GGA-PBEsol run on SrScCuSeTe₂ [No. 63], (110) surface, 11.9 Å thick film finished: CBM depth below vacuum = 4.0 eV
HSE run on Cd₄MnS₄Se [No. 82], (100) surface, 18.3 Å thick film finished: CBM depth below vacuum = 4.6 eV
r2SCAN+D3(BJ) run on TiP₂O₆F₂ [No. 164], ultrathin sheet, thickness of 2 layers finished: CBM depth below vacuum = 5.4 eV
r2SCAN+D3(BJ) run on MgSn2O3 [Pmmn], sheet, 2 layers finished: CBM depth below vacuum = 2.9 eV
HSE run on Tl₂PtCl₄Br₂ [No. 139], (101) surface, 17.1 Å thick film finished: CBM depth below vacuum = 4.8 eV
MS-PBEl run on aragonite CaCO3 [Pnma], (001) surface, 7.9 Å film finished: CBM depth below vacuum = 0.7 eV
BEEF-vdW run on AcZnAsO [No. 129], (101) surface, 11.3 Å thick film finished: CBM depth below vacuum = 2.2 eV
rVV10 run on Ga₂TeS [No. 12], ultrathin sheet, thickness of 2 layers finished: CBM depth below vacuum = 4.6 eV
r²SCAN run on NbCrTe₅ [No. 11], (010) surface, 5.7 Å thick film finished: CBM depth below vacuum = 4.4 eV
r²SCAN run on Sr₂Pb [No. 62], (001) surface, 20.2 Å thick film finished: CBM depth below vacuum = 2.5 eV
HSE run on Mg₂SeTe [No. 122], (110) surface, 17.5 Å thick film finished: CBM depth below vacuum = 3.1 eV
HISS run on alpha-OsP₄ [No. 14], (010) surface, 18.7 Å thick film finished: CBM depth below vacuum = 4.8 eV
r²SCAN run on Sc₂InN₃ [No. 63], (001) surface, 4.5 Å thick film finished: CBM depth below vacuum = 2.4 eV
PBEsol+D3(BJ) run on Rb2GeClBr3 [Immm], (100) surface, 10.3 Å film finished: CBM depth below vacuum = 3.1 eV
SCAN+rVV10 run on Sr2SiO4 [P21/m], (100) surface, 10.4 Å film finished: CBM depth below vacuum = 1.9 eV
r²SCAN run on Na₂CrF₄ [No. 14], (010) surface, 18.7 Å thick film finished: CBM depth below vacuum = 1.0 eV